According to transition-state theory on r²SCAN+rVV10 (no better than guessing on published processes), the initial uptake of RuO4 after the inhibitor 3-hexyne (100 Pa; a layer with a one-molecule gap in each cell wherever it stays) on bare Ru(0001) versus amorphous SiO2 with 4.1 OH per nm² (precursor at 10 Pa) (remark: this method missed its lab check on sticking probabilities; first steps on ideal surfaces, not a film's selectivity; one patch of a glass that a learned potential made; the limits are for a further step that takes 1 s or no time; the slab has a lower form; this approach missed its lab check on selectivity; uptake on Ru(0001) may be too high) has a lower limit of log10 of the uptake rate on Ru(0001) over that on SiO2 (150 °C) of 11.3, a lower limit of log10 of the uptake rate on Ru(0001) over that on SiO2 (250 °C) of 10.0, a lower limit of log10 of the uptake rate on Ru(0001) over that on SiO2 (350 °C) of 9.1, a upper limit of log10 of the uptake rate on Ru(0001) over that on SiO2 (150 °C) of 23.4, a upper limit of log10 of the uptake rate on Ru(0001) over that on SiO2 (250 °C) of 22.0 and a upper limit of log10 of the uptake rate on Ru(0001) over that on SiO2 (350 °C) of 21.1.